Computed values

Within r²SCAN+rVV10, tetragonal LiHgAsS₄ (I4̄, No. 82) is found to have an atomic volume of 23.9 Å^3/atom.
tetragonal BaSr₂BiF₄ (P4/mmm, No. 123) was studied in DFT (r2SCAN), where its atomic volume equals 22.4 Å^3/atom.
Within r²SCAN+rVV10, cubic LiMg₈Cu₈Sn₄Ge₄ (F4̄3m, No. 216) is found to have an atomic volume of 17.6 Å^3/atom.
Within r²SCAN+U, tetragonal Cu₂PuO₄ (I4₁/a, No. 88) is found to have an atomic volume of 11.3 Å^3/atom.